Calculated properties

crystal & space group & theory & remark & bulk modulus K [GPa] & experimental value \\
\hline
Ta2Nb4Mo5W & I4/mmm & PET-OMAD-S (machine-learned potential) & - & 209 & - \\
Ir2Nb5Ta & I4/mmm & PBEsol & - & 230 & - \\
AlRbTe2 & I4/mcm & PET-MAD-S 1.6 (machine-learned potential) & - & 20 & - \\
Pd2VTaSi4 & P4/mmm & PET-MAD-S 1.6 (machine-learned potential) & - & 168 & - \\
Pb4SrSeS4 & Imm2 & MACE-MPA-0 (machine-learned potential) & - & 48 & - \\
Li2KP & Pmmn & PBEsol & - & 24 & - \\
Ag2CuCa3 & P4/mmm & HSE06 & - & 33 & - \\
Al2ZnCr & I-4m2 & HISS & doubtful: a missing or small moment may come from starting with too little spin, or none & 141 & - \\
Cu2LiPSe4 & I-42m & PET-MAD-S 1.6+D3(BJ) (machine-learned potential) & - & 55 & - \\
HfLa2N & Immm & HSE06 & - & 59 & - \\
Mg2CaPAs & P3m1 & LDA & - & 61 & - \\
SnVS2Se2 & P-3m1 & r²SCAN+D3(BJ) & - & 36 & - \\
GaPdYMg & F-43m & PET-MAD-S 1.6 (machine-learned potential) & - & 75 & - \\
LaCuNiGe2 & I-4m2 & PBEsol & - & 114 & - \\
Sc2SiGeO7 & Cm & MACE-MPA-0 (machine-learned potential) & - & 148 & - \\
VWC2 & Amm2 & PBEsol & - & 350 & - \\
Nb5Ga & P2/m & HSE06 & - & 177 & - \\
V2CGe & R3m & SevenNet-0 (machine-learned potential) & - & 185 & V2CGe (MAX phase, P63/mmc): bulk modulus 165 GPa \\
TaBi2NaO6 & R3 & PBEsol & - & 72 & - \\
WCdBa2O6 & I4/m & r2SCAN & - & 133 & - \\
SrLiIn4Pd2 & Immm & PET-OMat-S (machine-learned potential) & - & 53 & - \\
ZnLi2Ba3 & P4/mmm & PET-OMAD-S (machine-learned potential) & - & 13 & - \\
PbCd3S4 & Pm-3m & LDA & - & 79 & - \\
SnGeSSe & Pmn2_1 & LDA & - & 40 & - \\